DFT results

aqueous [Mn(SO4)2(H2O)4]²⁻, octahedral, sextet, ligand bound by 2 sulfuryl O; ligand, in any protonation state: sulfate | ωB97M-V/SMD//B3LYP-D4 with no outer waters | WBI(Mn–O), ligand sulfuryl group 0.19 | Mn–OH2 Wiberg bond index 0.14